Calculated properties

| Crystal | Space group | Functional | Theoretical band-gap energy [eV] |
|---|---|---|---|
| SrCaNbZrO6 | F-43m, cubic | DFT (PBE) | 0.0 |